Calculated properties

At the PBE0-D3(BJ)/SMD//B3LYP-D4 level, the aqueous cleavage of the Si-Si bond of SiHF2-SiH3 (a cluster model of silicon) by F⁻ (3 further explicit waters, etchant at 1 mol/L, an alternative to the lowest path found, associative path) (remark: this method missed its lab check) shows a free energy of activation ΔG_act (25 °C, max. rise from reactants or any prior minimum) of 77.9 kJ/mol.
At the ωB97M-V/C-PCM//B3LYP-D4 level, the aqueous cleavage of the Si-H bond of Si(NH2)3-H (a cluster model of hydrogen-rich nitride or polysilazane) by OH⁻ (associative attack at 1 molar etchant, with 3 more water molecules included explicitly) (remark: this method missed its lab check) shows a free energy of activation ΔG_act (25 °C, max. rise from reactants or any prior minimum) of 66.2 kJ/mol and a log10 k (Eyring, per bond, k in s⁻¹, 25 °C, 1 M etchant) of 1.2.